Simulation summary

ZnInGaO4 in R3m, B on Ga's site, ordered model, neutral | hybrid DFT (HSE06) (remark: its small supercell probably lowers the symmetry) | on-site force constant of B along the softest direction: 20.2 eV/Å² | intermediate principal on-site spring constant k_mid of boron: 20.3 eV/Å² | on-site force constant of B along the stiffest direction: 25.5 eV/Å²
wurtzite aluminium nitride in P63mc, B_i defect, charge state +1 | hybrid DFT (HSE06) | on-site force constant of B along the softest direction: 5.9 eV/Å² | intermediate principal on-site spring constant k_mid of boron: 5.9 eV/Å² | on-site force constant of B along the stiffest direction: 79.8 eV/Å²